First-principles data

Formula & Method & Remark & Result \\
\hline
film of Os$_{3}$Al on a-HfO$_{2}$ & r2SCAN meta-GGA & a learned potential made the glass & work function of the parted electrode 4.376 eV; unrelaxed work of separation 2.634 J/m² \\
Pb3W on amorphous Al2O3 & r2SCAN meta-GGA & a learned potential made the glass & work function of the parted electrode 3.934 eV; unrelaxed work of separation 0.272 J/m² \\
film of CrPd on a-ZrO$_{2}$ & r2SCAN meta-GGA & a learned potential made the glass & work function of the parted electrode 4.298 eV; unrelaxed work of separation 1.996 J/m² \\
Ru3Zr on amorphous Al2O3 & r2SCAN meta-GGA & a learned potential made the glass & work function of the parted electrode 3.741 eV; unrelaxed work of separation 2.499 J/m² \\
film of crystalline MoOs on a-Al$_{2}$O$_{3}$ & r2SCAN meta-GGA & a learned potential made the glass & work function of the parted electrode 4.678 eV; unrelaxed work of separation 2.347 J/m² \\
crystalline Mo3Nb on amorphous Al2O3 with 2 O/nm² between them & r2SCAN meta-GGA & a learned potential made the glass & work function of the parted electrode 4.711 eV; unrelaxed work of separation 2.319 J/m² \\
W3Ru on amorphous ZrO2 & r2SCAN meta-GGA & a learned potential made the glass & work function of the parted electrode 4.330 eV; unrelaxed work of separation 2.916 J/m² \\
film of CrIr on a-Al$_{2}$O$_{3}$ & r2SCAN meta-GGA & a learned potential made the glass & work function of the parted electrode 4.492 eV; unrelaxed work of separation 2.052 J/m² \\
film of largely disordered La$_{3}$Ti on a-HfO$_{2}$ & r2SCAN meta-GGA & a learned potential made the glass & work function of the parted electrode 2.771 eV; unrelaxed work of separation 3.900 J/m² \\
film of crystalline Zr$_{3}$VN$_{4}$ on a-ZrO$_{2}$, interfacial oxygen 7 nm⁻² & r2SCAN meta-GGA & a learned potential made the glass & work function of the parted electrode 5.012 eV \\
film of InTi on a-HfO$_{2}$ & r2SCAN meta-GGA & a learned potential made the glass & work function of the parted electrode 3.670 eV; unrelaxed work of separation 1.809 J/m² \\
film of CoRu on a-HfO$_{2}$ & r2SCAN meta-GGA & a learned potential made the glass & work function of the parted electrode 4.473 eV; unrelaxed work of separation 1.965 J/m² \\
film of largely disordered BaHf on a-ZrO$_{2}$, interfacial oxygen 2 nm⁻² & r2SCAN meta-GGA & a learned potential made the glass & work function of the parted electrode 2.645 eV; unrelaxed work of separation 3.556 J/m² \\
film of crystalline NbPd on a-ZrO$_{2}$, interfacial oxygen 7 nm⁻² & r2SCAN meta-GGA & a learned potential made the glass & work function of the parted electrode 4.771 eV; unrelaxed work of separation 2.770 J/m² \\
Mn3Lu on amorphous HfSiO4 & r2SCAN meta-GGA & a learned potential made the glass & work function of the parted electrode 2.952 eV; unrelaxed work of separation 2.322 J/m² \\
Pb3Tc on amorphous HfO2 & r2SCAN meta-GGA & a learned potential made the glass & work function of the parted electrode 3.907 eV; unrelaxed work of separation 0.263 J/m² \\
film of largely disordered Al$_{3}$Mg on a-ZrO$_{2}$, interfacial oxygen 7 nm⁻² & r2SCAN meta-GGA & a learned potential made the glass & work function of the parted electrode 3.992 eV \\
film of Os$_{3}$Be on a-Al$_{2}$O$_{3}$ & r2SCAN meta-GGA & a learned potential made the glass & work function of the parted electrode 4.427 eV; unrelaxed work of separation 2.462 J/m² \\
film of crystalline HfTaN$_{2}$ on a-HfSiO$_{4}$, interfacial oxygen 7 nm⁻² & r2SCAN meta-GGA & a learned potential made the glass & work function of the parted electrode 4.674 eV \\
film of InMo on a-HfO$_{2}$ & r2SCAN meta-GGA & a learned potential made the glass & work function of the parted electrode 4.179 eV; unrelaxed work of separation 0.559 J/m² \\
film of largely disordered Pd$_{3}$Ca on a-Al$_{2}$O$_{3}$, interfacial oxygen 7 nm⁻² & r2SCAN meta-GGA & a learned potential made the glass & work function of the parted electrode 2.993 eV \\
film of crystalline Ta$_{3}$Zr on a-HfO$_{2}$, interfacial oxygen 7 nm⁻² & r2SCAN meta-GGA & a learned potential made the glass & work function of the parted electrode 4.179 eV; unrelaxed work of separation 2.572 J/m² \\
crystalline Pd3Zr on amorphous HfSiO4 with 4.5 O/nm² between them & r2SCAN meta-GGA & a learned potential made the glass & work function of the parted electrode 4.827 eV; unrelaxed work of separation 2.547 J/m² \\
film of BaZr on a-HfO$_{2}$ & r2SCAN meta-GGA & a learned potential made the glass & work function of the parted electrode 2.388 eV; unrelaxed work of separation 2.627 J/m² \\
film of largely disordered Ba$_{3}$Cu on a-ZrO$_{2}$ & r2SCAN meta-GGA & a learned potential made the glass & work function of the parted electrode 2.385 eV; unrelaxed work of separation 3.060 J/m² \\
film of SrTi on a-Al$_{2}$O$_{3}$ & r2SCAN meta-GGA & a learned potential made the glass & work function of the parted electrode 2.590 eV; unrelaxed work of separation 2.537 J/m² \\
film of CaPd on a-HfO$_{2}$ & r2SCAN meta-GGA & a learned potential made the glass & work function of the parted electrode 2.687 eV; unrelaxed work of separation 2.476 J/m² \\
film of crystalline Os$_{3}$Ru on a-ZrO$_{2}$, interfacial oxygen 4.5 nm⁻² & r2SCAN meta-GGA & a learned potential made the glass & work function of the parted electrode 6.041 eV; unrelaxed work of separation 2.173 J/m² \\
film of crystalline NbVN$_{2}$ on a-ZrO$_{2}$, interfacial oxygen 4.5 nm⁻² & r2SCAN meta-GGA & a learned potential made the glass & work function of the parted electrode 5.934 eV \\
film of crystalline MoPt on a-ZrO$_{2}$, interfacial oxygen 4.5 nm⁻² & r2SCAN meta-GGA & a learned potential made the glass & work function of the parted electrode 5.774 eV; unrelaxed work of separation 3.484 J/m² \\
film of NiPb on a-ZrO$_{2}$ & r2SCAN meta-GGA & a learned potential made the glass & work function of the parted electrode 3.951 eV; unrelaxed work of separation 0.216 J/m² \\
film of Au$_{3}$Ti on a-Al$_{2}$O$_{3}$ & r2SCAN meta-GGA & a learned potential made the glass & work function of the parted electrode 4.217 eV; unrelaxed work of separation 1.604 J/m² \\